First-principles data

- BiSnInPd₃ [R3, rhombohedral]: DFT-PBEsol atomic volume 20 Å³ per atom